{"compound": "alpha-quartz GeO2", "space_group": "P3221", "system": "(0001) surface, 5.7 Å film", "method": "PBE0@PBE", "IP [eV]": 9.9}
{"compound": "ordered Sc0.5In0.5N", "space_group": "P4/mmm", "system": "(110) surface, 6.8 Å thick", "method": "rSCAN", "IP [eV]": 3.9}